Computed values

Within r²SCAN+rVV10, a free-standing (001) film of 6 cation layers cut from polar orthorhombic (Pca21) Hf0.5Zr0.5O2 (polar axis c, Hf and Zr in alternate planes, 1×2 cell, with 2 × (OH⁻ added on the positive face and H⁺ added on the negative face), doped with 2 Nd for Hf and 1 O vacancy per 53 Å² cell, dopants in the outermost cation layer at the polarization's negative face) (remark: this method missed its lab check; the doped film is only metastable with the dopants in the middle; includes a rearrangement of a face with the dopants in the middle) is found to have a dopant segregation energy referenced to the mid-film site, negative when segregation is favored of -0.628 eV per Nd.